Calculated properties

Compound & System & Method & Remark & Density of atomic contacts across the interface between film-side O and electrode-side Ir [per nm²] & Minimum O(film)–Ir(electrode) interatomic distance d_min [Å] & avg. contact length, film O to electrode Ir [Å] & Density of atomic contacts across the interface between film-side Hf and electrode-side Ir [per nm²] & Minimum Hf(film)–Ir(electrode) interatomic distance d_min [Å] & avg. contact length, film Hf to electrode Ir [Å] \\
\hline
short-circuited metal-insulator-metal stack of Ir(110), monoclinic P21/c Hf0.5Zr0.5O2(001) and Ir(110) & 8 cation planes thick, ordered alloy, clamped to the polar phase's lattice, twofold axis a along the polar phase's long axis, fcc Ir strained to fit the film, abrupt single-domain model, at the narrower of its two interfaces & r2SCAN+rVV10 & not checked against measurements & 6.3 & 1.93 & 2.02 & 11.4 & 2.82 & 3.23 \\